Task: estimate the rev-vdW-DF2 result for a parallel bilayer of WSi2N4 midway between AbBcBbA BcCaCcB and AbBcBbA CaAbAaC stacking (sites lettered from the bottom, anions in capitals, doped by two symmetric gates, carriers at 300 K, atoms held fixed) (remark: not checked against measurements).
Answer: electronic free energy relative to AbBcBbA BcCaCcB stacking with 3×10¹³ electrons per cm² 11.61 meV per unit cell